Within PBE0+D3(BJ), KNaH2SeS (space group No. 6) (remark: doubtful: it includes the strain energy of another functional's geometry) is found to have a mixing energy relative to KNaH2S2 and KNaH2Se2 in the Pm structure of 5.992 meV atom⁻¹.